Calculated properties

Crystal, Space group, Functional, Result
EuKO₉P₃, P6̄c2, r2SCAN shifted to the HSE06 gap, refractive index at long wavelengths 1.53; electronic permittivity 2.34; refractive index at 589 nm 1.54; birefringence at long wavelengths 0.029; birefringence at 589 nm 0.032; onset of direct absorption at 1 per μm 4.24 eV
Co₄NbZn, F4̄3m, r2SCAN + spin-orbit coupling, "orbital moments (spins along a, Nb) -0.015 μB; orbital moments (spins along a, Co) 0.071 μB"
Mn₂Pd₈Sn, C2/m, r2SCAN, bulk modulus 160 GPa
MnFe15, Pm-3m, r2SCAN, mean Bader charge (Mn) 0.30 e; mean Bader charge (Fe) -0.02 e